DFT-r2SCAN gives the 121Sb Mössbauer spectrum of Y6SbP2S3 (space group C2/m) a Sb isomer shift δ (vs. InSb) of 1.62 mm/s, a quadrupolar coupling constant at the Sb nucleus of -0.58 mm/s, an EFG V_zz (Sb) of 1.32 ×10²¹ V/m² and an EFG asymmetry (Sb) of 0.64.